{"formula": "ordered Zr₀.₅Ti₀.₅", "sg": "P6̄m2", "xc": "r²SCAN", "magnetic moment [μB/atom]": 0.04}
{"formula": "Zn₃GaO₄", "sg": "I4̄2m", "xc": "r²SCAN", "magnetic moment [μB/atom]": 0.00}
{"formula": "CaHg2Sb2", "sg": "I41/amd", "xc": "r²SCAN", "magnetic moment [μB/atom]": 0.00}
{"formula": "TiWO₅", "sg": "P2₁/c", "xc": "r2SCAN+U", "magnetic moment [μB/atom]": 0.00}
{"formula": "LaYSb2Te2", "sg": "P4mm", "xc": "r2SCAN+rVV10", "magnetic moment [μB/atom]": 0.00}
{"formula": "Fe4O5", "sg": "Cmcm", "xc": "r2SCAN+U", "magnetic moment [μB/atom]": 0.00}
{"formula": "NiCu₃Be₄", "sg": "I4/mmm", "xc": "r²SCAN", "magnetic moment [μB/atom]": 0.00}
{"formula": "NbMo₂TcGa₃Al₁₇", "sg": "P312", "xc": "r²SCAN", "magnetic moment [μB/atom]": 0.00}
{"formula": "La₂SnS₅", "sg": "Pbam", "xc": "r²SCAN", "magnetic moment [μB/atom]": 0.00}
{"formula": "MgBeF₄", "sg": "Cmcm", "xc": "r2SCAN+rVV10", "magnetic moment [μB/atom]": 0.00}
{"formula": "V2Si3O9", "sg": "P321", "xc": "r2SCAN+U", "magnetic moment [μB/atom]": 0.00}
{"formula": "NbW3", "sg": "Pm-3n", "xc": "r²SCAN", "magnetic moment [μB/atom]": 0.00}